At the vdW-DF-cx level, Ru₂BC [P6̄m2, hexagonal] (remark: doubtful: it includes the strain energy of another functional's geometry) shows an energy of formation of 0.06 eV per atom.
At the MACE-MPA-0 (machine-learned potential) level, ordered Zr₀.₅Ti₀.₅TaSi₂Ge₂ [Pmm2, orthorhombic] shows an energy of formation of -0.34 eV per atom.
At the DFT (PBEsol) level, Hf₄NiPd₇Pb₄ [P4̄3m, cubic] shows an energy of formation of -0.44 eV per atom.
According to HSE06 hybrid DFT, Pt₂Tl₃ [P3̄m1, trigonal] has an energy of formation of -0.16 eV per atom.
At the HSE06 hybrid DFT level, SnPd4In [Cmmm] shows an energy of formation of -0.65 eV per atom.
At the DFT (PBEsol) level, ScSi2 [I41/amd] shows an energy of formation of -0.46 eV per atom.
At the DFT (PBE) level, DyFe₃Al₂ [P6/mmm, hexagonal] shows an energy of formation of -0.27 eV per atom.
At the rVV10 level, MoMnRuZn [F-43m] (remark: doubtful: it includes the strain energy of another functional's geometry) shows an energy of formation of 0.09 eV per atom.
At the r2SCAN meta-GGA level, Mg6ZnAl [Amm2] shows an energy of formation of 0.00 eV per atom.
According to PET-OMat-S (machine-learned potential), Cr₃NbHf₂N₆ [P3m1, trigonal] has an energy of formation of -0.98 eV per atom.
According to DFT (PBEsol), MnAu₉Cu₂ [P4/mmm, tetragonal] has an energy of formation of -0.02 eV per atom.
At the r2SCAN meta-GGA level, TaW₂Mo₃ [I4/mmm, tetragonal] shows an energy of formation of -0.11 eV per atom.
According to DFT (PBEsol), Nb₄CrMn₃ [P4/mmm, tetragonal] has an energy of formation of -0.11 eV per atom.
According to optB88-vdW, ordered HfSSe₀.₅Te₀.₅ [P2₁/m, monoclinic] (remark: doubtful: it includes the strain energy of another functional's geometry) has an energy of formation of -1.44 eV per atom.
According to HSE06 hybrid DFT, ordered PbCdS₀.₅Se₁.₅ [R3m, rhombohedral] has an energy of formation of -0.56 eV per atom.
According to HSE06 hybrid DFT, In2B2P3As [P3m1] (remark: doubtful: it includes the strain energy of another functional's geometry) has an energy of formation of 0.08 eV per atom.
At the DFT-LDA level, Ta2Cu2C [R-3m] (remark: doubtful: it includes the strain energy of another functional's geometry) shows an energy of formation of -0.12 eV per atom.
At the HSE06 hybrid DFT level, Ta₄Ru₂NiPdSn₄ [I4̄, tetragonal] shows an energy of formation of -0.38 eV per atom.
According to GAM, Ni₇Pb [Fm3̄m, cubic] (remark: doubtful: it includes the strain energy of another functional's geometry) has an energy of formation of 0.16 eV per atom.
At the DFT-LDA level, Sc₂CuGaO₅ [P3m1, trigonal] (remark: doubtful: it includes the strain energy of another functional's geometry) shows an energy of formation of -2.67 eV per atom.
At the WC level, Pd5Si [C2/m] (remark: doubtful: it includes the strain energy of another functional's geometry) shows an energy of formation of -0.37 eV per atom.
At the HSE06 hybrid DFT level, Ag₂NiCuAl₆ [Amm2, orthorhombic] (remark: doubtful: it includes the strain energy of another functional's geometry) shows an energy of formation of -0.08 eV per atom.
According to HSE06 hybrid DFT, Sc₂C [P3̄m1, trigonal] has an energy of formation of -0.56 eV per atom.
According to SevenNet-l3i5 (machine-learned potential), ErAgSi [P6̄2m, hexagonal] has an energy of formation of -0.60 eV per atom.
At the r2SCAN+D3(BJ) level, Hf₂TeSeH₂Br₂ [Pm, monoclinic] shows an energy of formation of -1.24 eV per atom.
At the WC level, Cu3Ag [Pmm2] shows an energy of formation of 0.12 eV per atom.
At the HSE06 hybrid DFT level, Pd₃Al [Pm3̄m, cubic] (remark: doubtful: it includes the strain energy of another functional's geometry) shows an energy of formation of -0.75 eV per atom.
According to SG4, TaS₃ [Cmcm, orthorhombic] (remark: doubtful: it includes the strain energy of another functional's geometry) has an energy of formation of -0.83 eV per atom.
At the r2SCAN meta-GGA level, In₈Sn₃ [C2/m, monoclinic] (remark: doubtful: the k-mesh, or the interpolation on it, may be too coarse) shows an energy of formation of 0.06 eV per atom.
According to rVV10, C₁₈H₄F₄N₄Te₄ [P1̄, triclinic] has an energy of formation of -0.04 eV per atom.
At the MACE-MPA-0 (machine-learned potential) level, BaCa₂Al [Cmcm, orthorhombic] (remark: doubtful: it relaxed to a cell whose proportions differ from the given one's by over 8%) shows an energy of formation of -0.10 eV per atom.
According to r2SCAN meta-GGA, TiVPt14 [Imm2] has an energy of formation of -0.30 eV per atom.